{"formula": "InBiS3", "sg": "#62", "case": "carriers: electrons", "xc": "HSE", "smallest HSE06 direct gap between the first and second conduction bands near the band edge (up to 5 eV) [eV]": 0.45, "limited conduction-band DOS effective mass from HSE06 [mₑ]": 0.62}